Calculated properties

Q: What does LDA give for SrSi2 (P4132)?
A: The calculated band gap is 0.00 eV.
In experiments on it, the band gap is 0.04 eV (SrSi2 type, thermal gap from carrier density at 180-300 K, Hall carrier density).

Q: What does PBEsol give for orthorhombic CdMnZnS3 (Imm2) (+1.5% biaxial strain in the (001) plane)?
A: The electron effective mass is 0.30 m_e.

Q: What does WC give for hcp Mn (P63/mmc) (at 6 GPa)?
A: The density of states within about 0.2 eV of the Fermi level is 1.325 states/eV per atom.

Q: What does PBE give for orthorhombic ZrTi2N3 (Immm) (+0.5% biaxial strain in the (010) plane)?
A: The density of states within about 0.2 eV of the Fermi level is 0.430 states/eV per atom, the energy relative to the unstrained cell is 0.913 meV/atom and the mean in-plane stress, positive in tension is 2.829 GPa.

Q: What does r2SCAN give for orthorhombic Pb2ZrTiO6 (Pmm2) (-1% biaxial strain in the (001) plane) (remark: doubtful)?
A: The electron effective mass is 1.17 m_e.

Q: What does PBE give for orthorhombic SrMgH4 (Cmc2_1)?
A: The calculated band gap is 2.74 eV.

Q: What does PBEsol give for orthorhombic Ta2NS (Amm2) (+2.4% uniaxial strain along [010], other dimensions held)?
A: The mean distance to the nearest neighbour is 2.171 Å, the shortest distance from N to its first shell of neighbours is 1.981 Å and the longest distance from N to its first shell of neighbours is 2.308 Å.

Task: estimate the PBE result for BaTiTe3 (P63/mmc).
Answer: formation energy -1.07 eV/atom

Task: estimate the PET-OMat-S (machine-learned potential) result for trigonal SrGaGeH (P3m1).
Answer: formation energy -0.48 eV/atom

Task: estimate the PET-OMat-S (machine-learned potential) result for SnSi5C6 (P3m1).
Answer: volume 11.4 Å³/atom

Task: estimate the PBE result for a nanosheet of LiF2 (remark: doubtful).
Answer: density of states within about 0.4 eV of the Fermi level 1.316 states/eV per atom

Task: estimate the HSE06@PBE result for orthorhombic ZnSiN2 (+2.25% shear strain between [010] and [001]).
Answer: calculated smallest direct gap 4.965 eV